{"formula": "bare TiN(100) surface", "case": "reaction [C4H11O3Si]* + Ru(tmm)(CO)3 → [C4H11O3Si]Ru(tmm)(CO)2* + CO (Ru(tmm)(CO)3 = tricarbonyl(trimethylenemethane)ruthenium) at a full inhibitor layer of butyltrihydroxysilane (bound by Si(nBu)(OH)3 → SiC4H11O3* + ½ H2; 5.6 per nm²), less one molecule per cell,, supercell area 1.78 nm², p_gas = 10 Pa", "xc": "transition-state theory on r2SCAN+rVV10", "remark": "not checked against measurements; from a constrained structure, not a true saddle; with estimated vibrations", "Arrhenius activation energy E_a with the adsorbed state as initial state, T = 250 °C [eV]": 3.93, "lg(A/s⁻¹) for the forward reaction of the adsorbed reactant, T = 250 °C": 11.3, "base-10 logarithm of the unimolecular rate constant from the adsorbed state in s⁻¹ at 250 °C": -26.6, "decadic logarithm of the reaction probability per incident molecule at 250 °C": -38.8}
{"formula": "model SiOCH: methylated a-SiO2, 2.8 Si-CH3 nm⁻², 1.4 OH nm⁻²", "case": "reaction aniline → NHPh* + H* (by N-H scission, opening one of the surface's Si-O bonds), supercell area 1.45 nm², p_gas = 10 Pa", "xc": "transition-state theory on rev-vdW-DF2//r2SCAN+rVV10", "remark": "this method missed its lab check on sticking probabilities; one patch of a glass that a learned potential made; the slab may have a lower form", "Arrhenius activation energy E_a with the adsorbed state as initial state, T = 250 °C [eV]": 1.46, "base-10 logarithm of the unimolecular rate constant from the adsorbed state in s⁻¹ at 250 °C": -1.9, "lg(k_rev/s⁻¹), T = 250 °C": 3.7, "log10(r_fwd / s⁻¹) per site at 250 °C, reverse reaction neglected": -7.4}
{"formula": "amorphous TiO2 with 4.1 OH per nm²", "case": "reaction O-H* + Ru(tmm)(CO)3 → O-Ru(CO)3(tmm·H)* (Ru(tmm)(CO)3 = tricarbonyl(trimethylenemethane)ruthenium) at a full inhibitor layer of pyridine (bound by pyridine + H* → C5H6N*; 1.4 per nm²), 1.46 nm² cell, gas at 10 Pa", "xc": "transition-state theory on ωB97M-V//r2SCAN+rVV10", "remark": "not checked against measurements; a higher saddle may lie on the way; an unconfirmed saddle; one patch of a glass that a learned potential made; the reference layer relaxed to a lower form; with estimated vibrations", "Arrhenius activation energy E_a with the adsorbed state as initial state, T = 250 °C [eV]": 1.21, "base-10 logarithm of the unimolecular rate constant from the adsorbed state in s⁻¹ at 250 °C": 1.7, "lg(k_rev/s⁻¹), T = 250 °C": 4.4, "log10(r_fwd / s⁻¹) per site at 250 °C, reverse reaction neglected": -5.2}
{"formula": "a-Si3N4 with 4.3 NH2/nm² and 4.3 NH/nm²", "case": "reaction [C5H7O2]* + WCl5 → Cl* + [C5H7O2]WCl4 at a full inhibitor layer of acetylacetone (enol) (bound by Hacac + NH2* → C5H7O2* + NH3; 3.4 per nm²), supercell area 1.16 nm², p_gas = 10 Pa", "xc": "transition-state theory on optB88-vdW//r2SCAN+rVV10", "remark": "not checked against measurements; a higher saddle may lie on the way; from a constrained structure, not a true saddle; its edge-sharing tetrahedra may be unusually reactive; one patch of a glass that a learned potential made; the slab has a lower form; with estimated vibrations", "Arrhenius activation energy E_a with the adsorbed state as initial state, T = 400 °C [eV]": 4.15, "base-10 logarithm of the unimolecular rate constant from the adsorbed state in s⁻¹ at 400 °C": -17.8, "lg(k_rev/s⁻¹), T = 400 °C": -5.0, "decadic logarithm of the reaction probability per incident molecule at 400 °C": -23.7}